Computed values

SrAuAs (P63/mmc), (11-20)-oriented surface, 4.5 Å thick film
functional: DFT (LDA)
remark: doubtful: it includes the strain energy of another functional's geometry
specific surface energy: 1.1 J/m²

Cd5S3Te2 (R3m), (11-20)-oriented surface, 4.3 Å thick film
functional: HISS
remark: doubtful: it includes the strain energy of another functional's geometry
specific surface energy: 0.2 J/m²